How well do first-principles methods describe C15 YbFe2 (Fd-3m)?

### Lattice constant a
| source | value | notes |
|---|---|---|
| DFT-PBEsol | 6.978 Å | calculated |
| lab | 7.244 Å | C15 Laves, X-ray diffraction |
| lab | 7.239 Å | MgCu2 type (C15) |